DFT results

rhombohedral LaYSb$_{2}$(11$\bar{2}$0) surface (space group R$\bar{3}$m, #166), film thickness 6.8 Å by DFT (PBE) → surface energy γ 1.0 J/m2